{"formula": "tetragonal Ni₂Rh₉Ir", "sg": "P4/mmm, No. 123", "xc": "r²SCAN", "states at the Fermi level [per eV per atom]": 1.01}
{"formula": "tetragonal NiZnGe", "sg": "P4/nmm, No. 129", "xc": "r²SCAN", "states at the Fermi level [per eV per atom]": 0.50}